Calculations on monoclinic Nb2 Pd1 S6 (space group C2/m) (at a pressure of 0.5 GPa) with rVV10 yield a DOS near E$_{F}$ (about ±0.2 eV) of 0.173 states/eV per atom.
Calculations on trigonal P1 Pb1 (space group P$\bar{3}$m1) with rev-vdW-DF2 yield a DOS near E$_{F}$ (about ±0.2 eV) of 0.597 states/eV per atom and an average v$_{F}$ of 7.400 10⁵ m/s.
With LDA, we obtain for cubic Ni1 Rh1 Te1 (space group F$\bar{4}$3m) a DOS near E$_{F}$ (about ±0.2 eV) of 1.101 states/eV per atom and an average v$_{F}$ of 3.714 10⁵ m/s.
Calculations on tetragonal Co3 Pd5 (space group P4/mmm) with HSE06 yield a DOS near E$_{F}$ (about ±0.2 eV) of 0.367 states/eV per atom, a spin polarization near the Fermi level of -46.69 % and a largest on-site spin moment of 2.439 μB.
Calculations on rhombohedral Al1 As4 B3 (space group R3m) (uniaxial ε_[1$\bar{1}$00] = +3%, ε$_{⊥}$ = 0) with PBEsol yield a DOS near E$_{F}$ (about ±0.2 eV) of 0.058 states/eV per atom, an energy relative to the unstrained structure of 8.733 meV/atom and an applied uniaxial stress (σ > 0 for tension) of 6.014 GPa.
Calculations on monoclinic Ge2 Nb2 Si4 W1 (space group C2/m) (+3% axial strain in the [001] direction) with PBEsol yield a DOS near E$_{F}$ (about ±0.2 eV) of 0.277 states/eV per atom, an energy relative to the unstrained structure of 13.90 meV/atom and an applied uniaxial stress (σ > 0 for tension) of 9.890 GPa.
Calculations on tetragonal Au1 Hf4 In3 (space group I4/mmm) with BEEF-vdW yield a DOS near E$_{F}$ (about ±0.2 eV) of 0.763 states/eV per atom.
With LDA, we obtain for orthorhombic Ba1 Bi2 Sn1 (space group Cmcm) (ε$_{biax}$ = +1% in the (100) plane) a DOS near E$_{F}$ (about ±0.2 eV) of 0.452 states/eV per atom.
With r2SCAN, we obtain for B2 TiPt a DOS near E$_{F}$ (about ±0.2 eV) of 1.279 states/eV per atom and an average v$_{F}$ of 4.179 10⁵ m/s.
Calculations on tetragonal ordered MnCo$_{2}$Si$_{0.5}$Ge$_{0.5}$ (space group P4/mmm) (ε$_{biax}$ = +2% in the (001) plane) with PBEsol yield a DOS near E$_{F}$ (about ±0.2 eV) of 0.316 states/eV per atom, a spin polarization near the Fermi level of 96.83 %, a largest on-site spin moment of 3.053 μB, an energy relative to the unstrained structure of 7.555 meV/atom and a mean in-plane stress σ$_{∥}$ (positive = tensile) of 5.778 GPa.
With TM, we obtain for orthorhombic Cu3 Ni3 Sn2 (space group Pmmm) a DOS near E$_{F}$ (about ±0.2 eV) of 0.535 states/eV per atom.
Calculations on rhombohedral ordered CdS$_{0.6}$Se$_{0.2}$Te$_{0.2}$ (space group R3m) (at a pressure of 8 GPa) with SOGGA11 yield a DOS near E$_{F}$ (about ±0.2 eV) of 0.097 states/eV per atom.
Calculations on eta2-AlCu (ε$_{biax}$ = +2.25% in the (001) plane) with TPSS yield a DOS near E$_{F}$ (about ±0.2 eV) of 0.213 states/eV per atom.
Calculations on tetragonal Co1 Ni5 (space group P4/mmm) (ε$_{biax}$ = +1.5% in the (001) plane) with r2SCAN yield a DOS near E$_{F}$ (about ±0.2 eV) of 1.112 states/eV per atom, a spin polarization near the Fermi level of -76.55 %, a largest on-site spin moment of 1.951 μB, an energy relative to the unstrained structure of 4.003 meV/atom and a mean in-plane stress σ$_{∥}$ (positive = tensile) of 4.085 GPa.
Calculations on monoclinic Al2 Mo2 Ta1 W3 (space group C2) (ε$_{biax}$ = -1.5% in the (001) plane) with LDA yield a DOS near E$_{F}$ (about ±0.2 eV) of 0.300 states/eV per atom.
Calculations on tetragonal Al2 Co1 Ni1 (space group P4/mmm) with MS0 yield a DOS near E$_{F}$ (about ±0.2 eV) of 0.424 states/eV per atom and an average v$_{F}$ of 4.670 10⁵ m/s.
With HSEsol, we obtain for tetragonal Co1 Ga2 (space group P4/mmm) a DOS near E$_{F}$ (about ±0.2 eV) of 0.349 states/eV per atom and an average v$_{F}$ of 8.361 10⁵ m/s.
Calculations on tetragonal Ir1 Pd4 Zn5 (space group P4/mmm) with PBEsol yield a DOS near E$_{F}$ (about ±0.2 eV) of 0.278 states/eV per atom.
With PBEsol, we obtain for OsNiF6 (space group R-3) a DOS near E$_{F}$ (about ±0.2 eV) of 0.493 states/eV per atom, a spin polarization near the Fermi level of -99.92 % and a largest on-site spin moment of 1.607 μB.
With HSE06, we obtain for orthorhombic O4 Sc1 W1 (space group Cmmm) a DOS near E$_{F}$ (about ±0.2 eV) of 0.082 states/eV per atom, a polycrystalline shear modulus in the Voigt-Reuss-Hill approximation of 99.82 GPa, a polycrystalline Young's modulus (Hill) of 261.2 GPa, a Poisson's ratio (Hill) of 0.308, a v$_{L}$ (polycrystal) of 7.150 km/s and a polycrystalline transverse sound velocity of 3.763 km/s.
With HSE06, we obtain for B27-titanium monoboride (ε$_{biax}$ = -1.2% in the (010) plane) a DOS near E$_{F}$ (about ±0.2 eV) of 0.330 states/eV per atom, an energy relative to the unstrained structure of 5.440 meV/atom and a mean in-plane stress σ$_{∥}$ (positive = tensile) of -7.188 GPa.
With r2SCAN, we obtain for tetragonal Al4 Bi3 Sb1 (space group I4mm) (remark: doubtful: it relaxed to a cell whose proportions differ from the given one's by over 8%) a DOS near E$_{F}$ (about ±0.2 eV) of 0.150 states/eV per atom, a polycrystalline shear modulus in the Voigt-Reuss-Hill approximation of 10.04 GPa, a polycrystalline Young's modulus (Hill) of 25.31 GPa, a c$_{11}$ of 52.90 GPa, a c$_{12}$ of 33.98 GPa and a c$_{13}$ of 8.17 GPa.
With r2SCAN, we obtain for tetragonal Pt6 Sn1 Ta1 (space group P4/mmm) a DOS near E$_{F}$ (about ±0.2 eV) of 0.482 states/eV per atom, a polycrystalline shear modulus in the Voigt-Reuss-Hill approximation of 71.19 GPa, a polycrystalline Young's modulus (Hill) of 194.1 GPa, a c$_{11}$ of 343.3 GPa, a c$_{12}$ of 193.0 GPa and a c$_{13}$ of 185.1 GPa.
With PBEsol, we obtain for rhombohedral Co1 Ir1 Si2 W2 (space group R$\bar{3}$m) (cell parameters taken from W$_{2}$CoNiSi$_{2}$) a DOS near E$_{F}$ (about ±0.2 eV) of 0.545 states/eV per atom.